## rhombohedral ordered In0.5Al0.5As0.5Sb0.5 (R3m), (11-20) slab, 8.6 Å thick layer
DFT-PBEsol results
surface energy γ: 0.4 J m⁻²

## BiSbTe3, two-dimensional crystal
DFT (LDA) results
ionization potential: 5.3 eV

## monoclinic InAl4BN6 (Cm)
MACE-MPA-0 (machine-learned potential) results
highest zone-center phonon frequency of the computed cell: 883.3 cm-1

## monoclinic W2MoSi6 (C2/m), point defect V_Si× (next to 2 Mo, 5 Si and 3 W), vs. pure elements, 27 atoms/cell
DFT-PBEsol results
energy of formation: 3.1 eV